[r2SCAN+rVV10] Au2RuF8 (gold ruthenium fluoride) [P-1]: elastic shear modulus = 11.5 GPa, Young modulus = 30.5 GPa, Poisson's ratio σ = 0.33, D_calc = 6.84 g cm⁻³, bulk modulus (K) = 27.3 GPa, universal elastic anisotropy index = 3.2